With r²SCANh, we obtain for BeCaO<sub>2</sub> (I-42d, No. 122) a computed minimum vertical gap between the valence and conduction bands of 6.49 eV, a density of 3.35 g/cm³ and a signed distance to the hull of all other phases (positive above) of 190 meV atom⁻¹.
With r2SCAN meta-GGA, we obtain for Nd<sub>2</sub>SrO<sub>4</sub> (Pnma, No. 62) a bulk elastic modulus of 87 GPa.
With r2SCAN meta-GGA, we obtain for MoZrN<sub>2</sub>(10-15) (P6<sub>3</sub>/mmc, No. 194) an E<sub>surf</sub> of 1.2 J/m^2.
Calculations on BiMgLi<sub>7</sub>(01-12) (P3m1, No. 156) with r²SCAN+rVV10 yield an E<sub>surf</sub> of 0.7 J/m^2.
Calculations on beryllium selenide(100) (P4<sub>2</sub>/mnm, No. 136) with r2SCAN meta-GGA yield an IP of 6.4 eV.
With r²SCAN+rVV10, we obtain for Rb4Na2Li2SrCa7I24 (P1) a magnetic moment of 0.0 Bohr magnetons per atom.
Calculations on Zr3SbO8 (P1) with G0W0@r²SCAN (with r²SCAN's spin-orbit coupling added) yield a computed direct QP gap (G₀W₀+SOC) of 3.89 eV and a computed energy difference between the lowest direct and fundamental quasiparticle gaps (G₀W₀ including spin–orbit coupling) of 0.32 eV.
Calculations on Sn<sub>2</sub>BaAs<sub>2</sub> (R-3m, No. 166) with rev-vdW-DF2 yield a density of 5.85 g/cm³, a signed distance to the hull of all other phases (positive above) of -47 meV atom⁻¹ and a DOS at the Fermi level of 0.02 per eV per atom.
With r2SCAN meta-GGA, we obtain for boron nitride (R3m, No. 160) an electron effective mass of 0.59 m0.
Calculations on NbSnBaKO<sub>6</sub> (P4/nmm, No. 129) with r2SCAN meta-GGA yield a magnetic moment of 0.0 Bohr magnetons per atom.
Calculations on MoTaO<sub>4</sub> (P-42<sub>1</sub>m, No. 113) with HSE06 hybrid DFT yield a computed minimum vertical gap between the valence and conduction bands of 2.08 eV and a density of 7.99 g/cm³.
With HSE06 hybrid DFT, we obtain for hexagonal tungsten disilicide (P6<sub>2</sub>22, No. 180) a computed minimum vertical gap between the valence and conduction bands of 1.15 eV.